Q: What does MACE-MPA-0+D3(BJ) (machine-learned potential) give for HfZrMoTiO$_8$ [P222] (uniaxially strained by +1.6% along [010], zero transverse strain)?
A: The E(ε) − E(0) is 2.948 meV per atom and the uniaxial stress σ (positive in tension) is 5.228 GPa.

Task: estimate the SCAN result for Cd2SnS2Te [P3m1] (remark: doubtful: it includes the strain energy of another functional's geometry).
Answer: formation energy per atom -0.44 eV/atom

Task: estimate the PET-OMat-S (machine-learned potential) result for Ba2Ni4In3Ga [P-4m2].
Answer: lowest optical phonon frequency at Γ (imaginary shown as negative) -31.97 cm^-1

Q: What does r2SCAN+rVV10 give for SiMnSe$_4$ [C2/m]?
A: The density of states within about 0.2 eV of the Fermi energy is 0.129 states/eV per atom, the spin polarisation in the vicinity of the Fermi level is 22.70 % and the largest atomic spin magnetic moment is 3.251 μ_B.

Q: What does HSE06 give for Rb$_2$InAsBr$_6$ [R$\bar{3}$]?
A: The cell volume per atom is 36.6 Å³ per atom.

Q: What does rVV10 give for MnMoO$_4$ [C2/c] (remark: not the ground state)?
A: The effective mass of electrons is 1.82 m0.

Q: What does HISS give for HgSnBi$_2$ [P4$_2$/mmc] (remark: doubtful: it includes the strain energy of another functional's geometry)?
A: The configurational energy (Fm$\bar{3}$m ordering taken as zero) is -1.632 meV per atom.

Q: What does SCAN+rVV10 give for ordered Ba$_{1.5}$Ca$_{0.5}$Ag$_2$SeTeF$_2$ [I4mm]?
A: The cell volume per atom is 22.3 Å³ per atom.

Task: estimate the PBEsol result for BiCN$_2$F [Cmcm].
Answer: effective mass of electrons 0.58 m0

Task: estimate the r²SCAN result for rhombohedral Ba$_2$BiTaO$_6$.
Answer: cell volume per atom 15.8 Å³ per atom

Task: estimate the r²SCAN result for Co$_2$Ni$_2$AgAl$_5$ [P2/m].
Answer: formation energy per atom -0.47 eV/atom

Q: What does PBEsol+DMFT give for Ti$_3$Se$_5$Te [R3]?
A: The largest long-lived d-shell local moment in the paramagnetic state is 0.053 μ_B, the largest equal-time local magnetic moment of any d shell is 1.486 μ_B and the ratio of the quasiparticle effective mass to the band mass is 1.113.